Simulation summary

We ran PBEsol on HSE06 geometries on Al_B–Be_B in hexagonal BN (at the measured lattice, charge +1, spin 1, about C1 symmetry, nucleus: B with 3 N at 1.42 to 1.44 Å, 3.18 Å from the atom with the most spin) and found that its ¹¹B isotropic HFCC is -5.44 MHz, its A_dip(¹¹B) (A∥ = A_iso + 2A_dip) is -0.99 MHz, its boron-11 quadrupole coupling constant (QCC) is 3.55 MHz and its spin-up minus spin-down electron count in the atom's Voronoi cell is -0.002 electrons.